[ωB97M-V//ωB97X-D3(BJ)] gas-phase ion-pair formation e⁻ + SnH3Ph → SnH3⁻ + Ph⁺ + e⁻ (remark: not checked against measurements): reaction threshold energy from thermochemistry at 0 K = 9.52 eV
[optB88-vdW//rev-vdW-DF2] CH2CHCC_ads → CHCHCC_ads + H_ads on aluminum-terminated Al3Ta(110) (remark: not checked against measurements): reaction energy with each species adsorbed separately = 0.46 eV
[DFT (r2SCAN)] In2O3 (amorphous), In atom (bonded to 5 O; 3.90 Å from the defect) at an O vacancy holding two H (charge +2; as one H on metal and a hydroxyl; the missing O was bonded to 4 In; nearest metals In at 2.0 Å, In at 2.3 Å, In at 2.4 Å, In at 3.0 Å and In at 3.7 Å) (remark: not checked against measurements; a learned potential made the glass; without the cell's charged background, about 0.2 eV higher per unit of positive charge; with the core hole its sign may differ): In 1s binding energy shift in the initial-state approximation, relative to the In mean in the pristine film = 0.13 eV, initial-state contribution to the In 1s binding energy shift, referenced to the same atom with no defect present = 0.05 eV
[HSE06 ΔSCF on r2SCAN+rVV10 geometries] (-111)-oriented monoclinic ZrO2 after surface hydroxylation (4.5 × 10¹⁴ OH/cm² in bridging sites), surface Zr atom (bonded to 6 O, and to Cl of the adsorbate; 1.6 Å below the adsorbate-free surface's top heavy atom) beside intact adsorbed SiMe3Cl, areal coverage of 0.75 per square nanometer (remark: its lab check passed, but had no case like this; its calibration, in a metal, may not carry over; at best metastable, as a reacted form is lower; less sure for a transition metal in a compound): Zr 3d5/2 XPS binding energy referred to the vacuum level of the surface before adsorption and calibrated to a single measured peak = 185.93 eV
[r2SCAN ΔSCF on r2SCAN+rVV10 geometries] O-precovered Ru(0001) (0.25 ML, hcp sites, 2×2), O atom (in C9H9O3Ru; bonded to C, and to Ru of the surface; one of 2 alike) of the adsorbed product of the step Ru(dmbd)(CO)3 → C9H9O3Ru* + H* (Ru(dmbd)(CO)3 dissociates at a C-H bond of one of the diene's methyls; dmbd = 2,3-dimethylbutadiene), areal coverage of 0.99 per square nanometer (remark: its lab check passed, but had no case like this; the product may have lower forms): binding energy of the O 1s photoemission line (zero at the Fermi level, calibrated using one measured line) = 530.98 eV
[rev-vdW-DF2//r2SCAN+rVV10] a-Si3N4 with 4.3 NH2/nm² and 4.3 NH/nm², reaction Mo(PhEt)2 → Mo(PhEt)* + PhEt (Mo(PhEt)2 = bis(ethylbenzene)molybdenum), 1.16 nm² supercell (remark: r2SCAN+rVV10 missed its lab check on barriers; a lower path may exist; a structure isn't fully relaxed; from a constrained structure, not a true saddle; its edge-sharing tetrahedra may be unusually reactive; one patch of a glass that a learned potential made; the slab has a lower form): saddle-point energy relative to the isolated reactants = 0.89 eV
[RPBE] the C54 TiSi2(001) / CsCl-type RhAl(110) junction, listed from the bottom up, matched at 5:8 surface cells, strained by up to 1%, each crystal's close-packed rows turned from the last one's by 23°, with a the shortest axis and c the longest (remark: the same calculation in r2SCAN missed its lab check; an idealized interface): interfacial work of adhesion between the TiSi2 underlayer and the RhAl overlayer = 2.27 J/m2
[hybrid DFT (HSE06)] In-for-W substitution in a freestanding 2H-phase WSe2 monolayer (remark: such values missed their lab check): ε(-/0) − Ev = 1.20 eV, Ec − ε(-/0) = 0.87 eV, ε(0/-1) vs. vacuum = -4.27 eV
[ωB97X-D3(BJ)] gaseous TaMe5⁺, doublet, rearranged, cation of: pentamethyltantalum: closest Ta-C distance = 2.072 Å
[DFT (r2SCAN)] amorphous In-Ga-Zn oxide (In:Ga:Zn = 2:1:1), O atom (bonded to 3 In and 1 Zn; 3.82 Å from the defect) at an O vacancy holding one H (charge +1; as H on metal; the missing O was bonded to 1 In, 1 Ga and 2 Zn; nearest metals In at 1.9 Å, Zn at 2.0 Å, Zn at 2.1 Å, Ga at 2.2 Å and Ga at 3.6 Å) (remark: such values missed their lab check; a learned potential made the glass): electric quadrupole coupling constant C_Q of the O-17 nucleus = -3.26 MHz, electric field gradient asymmetry parameter = 0.39
[r2SCAN with HSE06 band edges] HfSiO4 in I41/amd, interstitial Al (remark: a lower state may be missing; an unsure finite-size correction; the host's gap may be too narrow; the carriers probably lie mostly on the host's atoms): ε(+/3+) − Ev = 4.75 eV, Ec − ε(+/3+) = 2.49 eV
[r2SCAN+rVV10] restructured amorphous Al2O3 bearing OH groups, of which 0.9 per nm² have been replaced with bromine, 1.11 nm² surface cell (remark: one patch of a glass that a learned potential made): number of back bonds broken in the simulation cell = 0.0
[hybrid DFT (HSE06)] IGZO in P2/m, indium–oxygen divacancy (VIn–VO), ordered cations, In-site coordination 6 O (2.19 Å mean) and O-site coordination 3 In + 1 Zn (2.12 Å mean), magnetic moment 1 μB at charge 0 and 0 μB at charge -1 (remark: such barriers missed their lab check, and real ones can be far lower): classical barrier to electron trapping by the defect in charge state 0, from configuration-coordinate curves = 0.09 eV
[DFT (PBEsol)] anatase TiO2 with 3 Zr for Ti in 8 formula units, one quasi-random cell, stress-free (remark: the same calculation in r2SCAN+rVV10 missed its lab check; these methods wrongly put other TiO2 phases below rutile): energy relative to rutile = -72.8 meV per formula unit
[PBE0-D3(BJ)//ωB97X-D3(BJ)] production of OH⁻ plus Ta(OH) by dissociative attachment of a free electron to vapor-phase Ta(OH)2 (remark: not checked against measurements; a ground state's spin is unsure): reaction threshold energy from thermochemistry at 0 K = 4.21 eV
[LAK on r2SCAN geometries] amorphous 3:2:1 indium-gallium-zinc oxide, O atom (bonded to 1 In, 1 Ga and 1 Zn; 2.80 Å from the defect) at interstitial H (charge -1; as a hydroxyl; nearest metals Zn at 2.3 Å, Ga at 2.5 Å, In at 2.7 Å, In at 2.7 Å and In at 2.7 Å) (remark: such values missed their lab check; a learned potential made the glass; it may ionize in a larger cell; metals trap two of the electrons, and in HSE06 such forms are almost never as stable as charge +1; includes a lasting rearrangement of the glass): electric quadrupole coupling constant C_Q of the O-17 nucleus = 4.31 MHz
[DD-PBE0] a-In-Ga-Zn-O (In:Ga:Zn = 1:4:1) containing an O_i defect, at a site where it rests at charge 0 as a peroxide ion, with O bonded to Ga at 1.91 Å, Zn at 1.94 Å, and O bonded to Ga at 1.86 Å, In at 2.26 Å, Fermi level at the conduction band minimum, against ½O2 (remark: a learned potential made the glass; not checked against measurements, and a related check on crystals missed; a single hole may be bound too weakly; one site in one model): E^f (q = -1) = -0.18 eV
[ωB97M-V//ωB97X-D3(BJ)] gaseous dmae, name: 2-dimethylaminoethoxyl radical: EA (adiabatic) = 1.74 eV
[HSE06-D3(BJ)//r2SCAN+rVV10] H-terminated Si(100)-(2×1), one H per surface dimer atom, reaction Si-H* + Ru(chd)(CO)3 → Si-Ru(CO)3(chd·H)* (Ru(chd)(CO)3 = tricarbonyl(1,3-cyclohexadiene)ruthenium), 1.18 nm² supercell (remark: not checked against measurements): adsorbed-product state energy with respect to the isolated reactants = -0.40 eV
[DFT (r2SCAN)] dimolybdenum nitride in I4_1/amd, vacancy-mediated migration of Ru, Mo sublattice, paired with V_Mo, rich limits at the elemental references or the onset of spontaneous vacancy formation, other compounds not considered (remark: this method missed its lab check; the host's order may not be its lowest; the perfect host can distort, which makes this less sure; may not be converged with the cell's size; a lower path may be missing; diffusion in real samples may be far faster): diffusion activation energy at the equilibrium vacancy concentration under Mo-rich conditions = 2.37 eV, diffusion activation energy at the equilibrium vacancy concentration under N-rich conditions = 2.35 eV
[ωB97M-V//ωB97X-D3(BJ)] gas-phase ion-pair dissociation e⁻ + CHBr3 → CHBr2⁺ + Br⁻ + e⁻ (remark: not checked against measurements): reaction threshold energy from thermochemistry at 0 K = 7.31 eV
[RPBE//rev-vdW-DF2] CH3CHCH2(ads) → CH3CHCH(ads) + H(ads) on TiN(100) with mixed N/Ti termination (remark: the reactant is unbound in this method, so this means little): forward barrier Ea,fwd, referenced to the adsorbed reactant = 1.31 eV
[rev-vdW-DF2//r2SCAN+rVV10] diamond(100)(2×1) + 2.0 H/nm², adsorbed on the bare symmetric-dimer surface, 1.01 nm² surface cell (remark: r2SCAN+rVV10 missed its lab check on level shifts; r2SCAN+rVV10's magnetism here may be an artefact): vacuum level offset between the modified and unmodified surfaces (modified minus unmodified), referenced to the bulk-like region of the slab = -0.39 eV
[PW6B95-D3(BJ)//ωB97X-D3(BJ)] product complex (PC) for the ligand exchange SiCl4(g) + Al(C2H5)3(g) → SiCl3CH2CH3(g) + Al(C2H5)2Cl(g), total electron spin 0 (remark: not checked against measurements): enthalpy at 298 K with respect to the infinitely separated reactants = -152.8 kJ mol⁻¹